## HfTa2VC3 [R3m], +2% biaxial strain in the (0001) plane, other dimensions held
r2SCAN results
density of states within about 0.2 eV of the Fermi level: 0.685 states/eV per atom
energy relative to the unstrained cell: 15.66 meV/atom
mean in-plane stress, positive in tension: 10.05 GPa

## C2H2N2O [Pnma], at 3 GPa
HSE06+D3 results
calculated smallest direct gap: 5.270 eV

## NiCu10Al3 [P3m1], at 8 GPa
PBEsol results
calculated band gap: 0.00 eV

## W3Ta7 [C2/m]
PET-MAD-S 1.6 (machine-learned potential) results
lowest optical phonon at the zone centre (negative if imaginary): 88.00 cm⁻¹